crystal; system; theory; remark; Arrhenius activation energy for product desorption into the gas phase at 250 °C [eV]; lg(A/s⁻¹), desorption of the gaseous product, T = 250 °C; base-10 logarithm of the product desorption rate constant in s⁻¹ at 250 °C
amorphous SiO2 with 4.1 OH per nm²; reaction CCTBA → Co2(CO)5(C6H10)* + CO (CCTBA = dicobalt hexacarbonyl tert-butylacetylene), 1.45 nm² cell, gas at 10 Pa; transition-state theory on r2SCAN+rVV10; "not checked against measurements; one patch of a glass that a learned potential made; the slab has a lower form"; 0.16; 14.0; 12.5